Simulation summary

Compound & Symmetry & Functional & Remark & Result \\
\hline
MgBeSn2As4 & I-4 & r2SCAN and r2SCAN+rVV10 & signs depend on the cell's orientation & lattice-mediated part of the Pockels coefficient r$_{63}$ 0.46 pm/V; lattice-mediated part of the Pockels coefficient r$_{41}$ 0.83 pm/V; lattice-mediated part of the Pockels coefficient r$_{51}$ -0.01 pm/V; lattice-mediated part of the Pockels coefficient r$_{13}$ 0.07 pm/V \\
BaSrSiO$_{4}$ & P2$_{1}$2$_{1}$2$_{1}$ & DFT-r2SCAN & signs depend on the cell's orientation & lattice-mediated part of the Pockels coefficient r$_{63}$ 0.33 pm/V; lattice-mediated part of the Pockels coefficient r$_{52}$ 0.11 pm/V; lattice-mediated part of the Pockels coefficient r$_{41}$ -0.01 pm/V \\
KNO$_{3}$ & R3m & DFT-r2SCAN & signs depend on the cell's orientation & lattice-mediated part of the Pockels coefficient r$_{22}$ -0.51 pm/V; lattice-mediated part of the Pockels coefficient r$_{13}$ 0.33 pm/V; lattice-mediated part of the Pockels coefficient r$_{33}$ 0.23 pm/V; lattice-mediated part of the Pockels coefficient r$_{51}$ -0.50 pm/V \\
MgS & R3m & DFT-r2SCAN & signs depend on the cell's orientation & lattice-mediated part of the Pockels coefficient r$_{33}$ 1.20 pm/V; lattice-mediated part of the Pockels coefficient r$_{13}$ -0.47 pm/V; lattice-mediated part of the Pockels coefficient r$_{51}$ -0.41 pm/V; lattice-mediated part of the Pockels coefficient r$_{22}$ 0.20 pm/V \\
LN-type ZnSnO$_{3}$ & - & DFT-r2SCAN & signs depend on the cell's orientation & lattice-mediated part of the Pockels coefficient r$_{13}$ -1.88 pm/V; lattice-mediated part of the Pockels coefficient r$_{33}$ -1.16 pm/V; lattice-mediated part of the Pockels coefficient r$_{51}$ -0.55 pm/V; lattice-mediated part of the Pockels coefficient r$_{22}$ 0.33 pm/V \\
Li$_{2}$CdGeO$_{4}$ & Pmn2$_{1}$ & DFT-r2SCAN & signs depend on the cell's orientation & lattice-mediated part of the Pockels coefficient r$_{33}$ -0.98 pm/V; lattice-mediated part of the Pockels coefficient r$_{23}$ 0.83 pm/V; lattice-mediated part of the Pockels coefficient r$_{13}$ 0.70 pm/V; lattice-mediated part of the Pockels coefficient r$_{42}$ 0.34 pm/V; lattice-mediated part of the Pockels coefficient r$_{51}$ 0.21 pm/V \\
zinc blende BePo & - & DFT-r2SCAN & signs depend on the cell's orientation & lattice-mediated part of the Pockels coefficient r$_{41}$ 1.16 pm/V \\
Rb$_{4}$CdV$_{5}$O$_{15}$Cl & P4 & DFT-r2SCAN & signs depend on the cell's orientation & lattice-mediated part of the Pockels coefficient r$_{51}$ -2.10 pm/V; lattice-mediated part of the Pockels coefficient r$_{13}$ -1.30 pm/V; lattice-mediated part of the Pockels coefficient r$_{33}$ -0.97 pm/V; lattice-mediated part of the Pockels coefficient r$_{41}$ -0.49 pm/V \\
ordered Mg$_{0.5}$Cd$_{0.5}$Te & Pm & r2SCAN and r2SCAN+rVV10 & signs depend on the cell's orientation & lattice-mediated part of the Pockels coefficient r$_{33}$ -0.75 pm/V; lattice-mediated part of the Pockels coefficient r$_{62}$ -0.32 pm/V; lattice-mediated part of the Pockels coefficient r$_{21}$ -0.34 pm/V; lattice-mediated part of the Pockels coefficient r$_{42}$ 0.23 pm/V; lattice-mediated part of the Pockels coefficient r$_{23}$ 0.20 pm/V; lattice-mediated part of the Pockels coefficient r$_{11}$ 0.07 pm/V \\
Cu$_{6}$TaVS$_{8}$ & P$\bar{4}$m2 & DFT-r2SCAN & signs depend on the cell's orientation & lattice-mediated part of the Pockels coefficient r$_{51}$ -0.17 pm/V; lattice-mediated part of the Pockels coefficient r$_{13}$ -0.19 pm/V \\
ZrPtGe & F$\bar{4}$3m & DFT-r2SCAN & signs depend on the cell's orientation & lattice-mediated part of the Pockels coefficient r$_{41}$ -0.69 pm/V \\
ullmannite-type IrSbSe & P213 & DFT-r2SCAN & signs depend on the cell's orientation & lattice-mediated part of the Pockels coefficient r$_{41}$ 0.06 pm/V \\